Cd₄S₂TeSe (space group Pmm2, #25) / r2SCAN / calculated max. energy gap near EF 0.867 eV / calculated energy gap between occupied and unoccupied states 0.867 eV
hafnium titanium silicide (HfTiSi₂) (space group P2₁/m, #11), niobium atom occupying a hafnium lattice site (Nb_Hf), on 1 of 8 sublattice sites / r2SCAN / DOS near EF (about ±0.4 eV) 0.340 states/eV per atom
Sn₂SiGe₇C₁₀ (space group C2, #5) / r2SCAN / hole effective mass mh* harmonically averaged over directions 0.362 mₑ / energy of mixing ΔE_mix (reference states: SnSi₄C₅ and SnGe₄C₅, both in space group I4̄m2) 2.516 meV/atom
CoAg intermetallic (space group R3̄m, #166) / PET-OMat-S (machine-learned potential) / ΔHf 0.43 eV per atom
Ga₃Al₃As₅Sb (space group P3m1, #156), neutral arsenic vacancy (V_As) (site 2 of 5), 48-atom simulation cell / r2SCAN+rVV10 (remark: doubtful: the moment doesn't fit the electron count, so bands are partly filled on this k-mesh) / M_tot per cell 0.770 μ_B / largest atomic spin magnetic moment 0.051 μ_B
Al₃BN₄, two-dimensional (2D) nanosheet / rVV10 / calculated Eg 2.78 eV
AlIn2GaO6 (space group R3) / MACE-MPA-0 (machine-learned potential) / Debye temperature (elastic) 530.0 K
AlV (space group P-6m2), (11-20) surface, 5.5 Å film / PBEsol / surface formation energy 2.08 J m-2
HfTiO4 (space group P21/m) / PBEsol / cell parameter a 5.605 Å / unit cell dimension b 3.339 Å / c-axis length 7.181 Å / density ρ 7.634 g/cm³ / ⟨dNN⟩ 1.970 Å / lattice angle β of the conventional cell 110.0 degrees [experiment: HfTiO4 (Pbcn): density 7.21 g/cm³]
Cu₄Al intermetallic (space group R3̄m, #166), (101̄1) face, d_slab = 4.5 Å / EAM (force field) / surface formation energy 1.36 J m-2
Zn5S2Se2Te (space group R3m), (11-20) surface, 6.0 Å film / PBEsol / electron affinity 3.58 eV
AgBiS2 (space group R-3m), (11-20) surface, 8.0 Å film / PBE (remark: doubtful: it includes the strain energy of another functional's geometry) / surface formation energy 0.35 J m-2
InGa2N3 (space group R3) / PBE / calculated max. energy gap near EF 0.694 eV / calculated energy gap between occupied and unoccupied states 0.694 eV
Na₃BN₂ (space group P2₁/c, #14), neutral interstitial boron (Bᵢ), 24-atom simulation cell / PBE / calculated max. energy gap near EF 1.241 eV / calculated energy gap between occupied and unoccupied states 0.417 eV
potassium magnesium phosphide (KMgP) (space group P4/nmm, #129), strontium atom occupying a potassium lattice site (Sr_K), on 1 of 8 sublattice sites / PBEsol / substitutional energy 0.50 eV
Ge3Si2C (space group Cm) / PBEsol / DOS near EF (about ±0.2 eV) 0.092 states/eV per atom
beta-TaNO, (010) face, d_slab = 5.0 Å / PBEsol / surface formation energy 3.26 J m-2
indium scandium zinc oxide (InScZnO₄) (space group R3m, #160) / MACE-MPA-0 (machine-learned potential) (remark: without LO-TO splitting) / ω_max(Γ) 561 cm^-1
SnPb₅S₄Se₂ (space group Cmmm, #65) / r2SCAN+rVV10 / ΔHf -0.66 eV per atom
lithium niobium bismuth oxide (Li₂NbBiO₆) (space group R3̄, #148), (112̄0) face, d_slab = 10.4 Å / vdW-DF-cx / electron affinity 6.25 eV
cobalt nickel silicide (CoNiSi₂) (space group Pmn2₁, #31), (010) face, d_slab = 5.2 Å / PBEsol / DOS near EF (about ±0.2 eV) 1.005 states/eV per atom
Mg₃SSeTe (space group P3m1, #156), antimony atom occupying a magnesium lattice site (Sb_Mg) (next to 1 S and 3 Se), on 1 of 12 sublattice sites / revPBE (remark: doubtful: it includes the strain energy of another functional's geometry) / substitutional energy 3.66 eV
cerium iron cobalt phosphide (CeFeCoP₂) (space group I4̄m2, #119), (100) face, d_slab = 3.7 Å / PBE (remark: doubtful) / WF 4.46 eV
rucklidgeite (PbBi₂Te₄) / r2SCAN+rVV10 / hole effective mass mh* harmonically averaged over directions 0.186 mₑ